* CSnTi2 MAX phase, uniaxially strained by +2% along [0001], zero transverse strain: PBEsol (remark: doubtful: the result may have an error that comes from the set-up or the analysis) phonon-induced electrical resistivity in the c direction at 300 K 27.62 micro-ohm cm
* C2TaZr in P4/mmm, m/n superlattice, m = 1, n = 1: PBEsol phonon-induced electrical resistivity in the c direction at 300 K 14.00 micro-ohm cm, electron-phonon interaction constant lambda 0.578, electronic MFP λe (T = 300 K) 6.442 nm